Within DFT-r2SCAN, MnNi2Ir [P4/mmm] is found to have a Mn 3d orbital occupancy per atom of 5.6, a manganese 3d band centre (filled states only, Fermi level at zero) of -2.67 eV, a Ni 3d orbital occupancy per atom of 8.8, a nickel 3d band centre (filled states only, Fermi level at zero) of -2.07 eV, an Ir 5d orbital occupancy per atom of 8.1 and an iridium 5d band centre (filled states only, Fermi level at zero) of -3.14 eV.
Within DFT-r2SCAN, K3NaCr2O8 [C2/c] is found to have a K 3p orbital occupancy per atom of 6.0, a VBM-referenced center of mass of the occupied K 3p partial DOS of -11.00 eV, a Cr 3d orbital occupancy per atom of 3.9, a VBM-referenced center of mass of the occupied Cr 3d partial DOS of -3.29 eV, an O 2p orbital occupancy per atom of 4.8 and a VBM-referenced center of mass of the occupied O 2p partial DOS of -1.67 eV.
Zr3Ru3Ge2Si [P-62m] was studied in DFT-r2SCAN, where its Zr 4d orbital occupancy per atom equals 3.0, its zirconium 4d band centre (filled states only, Fermi level at zero) equals -2.85 eV, its Ru 4d orbital occupancy per atom equals 7.4, its ruthenium 4d band centre (filled states only, Fermi level at zero) equals -2.74 eV, its Ge 4s orbital occupancy per atom equals 1.3 and its germanium 4s band centre (filled states only, Fermi level at zero) equals -9.64 eV.
Within DFT-r2SCAN, Mg2Co5GaSi2 [P4/mbm] is found to have a Co 3d orbital occupancy per atom of 8.1, a cobalt 3d band centre (filled states only, Fermi level at zero) of -1.98 eV, a Ga 4s orbital occupancy per atom of 1.2, a gallium 4s band centre (filled states only, Fermi level at zero) of -7.31 eV, a Ga 4p orbital occupancy per atom of 2.7 and a gallium 4p band centre (filled states only, Fermi level at zero) of -3.64 eV.
C10H18FNO3 [P21] was studied in r2SCAN+rVV10, where its N 2p orbital occupancy per atom equals 3.5, its VBM-referenced center of mass of the occupied N 2p partial DOS equals -4.65 eV, its F 2p orbital occupancy per atom equals 5.4 and its VBM-referenced center of mass of the occupied F 2p partial DOS equals -4.63 eV.
Within DFT-r2SCAN, EuTa6O16 [Amm2] is found to have an O 2p orbital occupancy per atom of 4.9 and an oxygen 2p band centre (filled states only, Fermi level at zero) of -5.74 eV.
Within r2SCAN+rVV10, C5H11ClN4O [P21] is found to have a C 2p orbital occupancy per atom of 2.8, a VBM-referenced center of mass of the occupied C 2p partial DOS of -4.86 eV, a H 1s orbital occupancy per atom of 0.6, a VBM-referenced center of mass of the occupied H 1s partial DOS of -5.25 eV, an O 2p orbital occupancy per atom of 4.8 and a VBM-referenced center of mass of the occupied O 2p partial DOS of -3.04 eV.
Within DFT-r2SCAN, DyRu2Si2 [I4/mmm] is found to have a Dy 5d orbital occupancy per atom of 2.0, a dysprosium 5d band centre (filled states only, Fermi level at zero) of -2.81 eV, a Ru 4d orbital occupancy per atom of 7.5, a ruthenium 4d band centre (filled states only, Fermi level at zero) of -2.49 eV, a Si 3p orbital occupancy per atom of 2.7 and a silicon 3p band centre (filled states only, Fermi level at zero) of -3.57 eV.